DFT results

hydroxylated m-HfO2(-111) with terminal and bridging OH coverages of 2.3 and 2.3 nm⁻², S atom (bonded to 2 O, and to O of the surface) of intact adsorbed SO2, at a coverage of 0.76/nm² by PBEsol ΔSCF on r²SCAN+rVV10 geometries (remark: its lab check passed, but had no case like this; less sure, as electrons probably drifted into a level that the hole pulls down) => core-level S 2p3/2 binding energy (from the vacuum level of the adsorbate-free surface, calibrated to one measured line) 172.17 eV
clean NiSi(010) (Pnma setting, b the shortest axis), S atom (in C4H9S; bonded to C, and to 2 Si of the surface) of reacted BuSH (split into C4H9S (on Si) and H (on Si)), at a coverage of 0.89/nm² by RPBE ΔSCF on r²SCAN+rVV10 geometries (remark: its lab check passed, but had no case like this; the thin slab distorts; the surface is metastable, as it has a lower form; other products may be lower) => core-level S 2p3/2 binding energy (from the Fermi level, calibrated to one measured line) 162.74 eV